DFT results

optB88-vdW gives Zr2TaMoC4 [R3m] a density of states within about 0.2 eV of the Fermi level of 0.345 states/eV per atom. Measurements on UCu2Ge2 (I4/mmm) find an ordered moment of 1.6 μB (ThCr2Si2 type, for U). GGA-PBEsol gives UCu2Ge2 [I4/mmm, #139] a density of states within about 0.2 eV of the Fermi level of 1.428 states/eV per atom, a spin polarisation near the Fermi level of 79.28 % and a largest spin moment on one atom of 2.116 μB.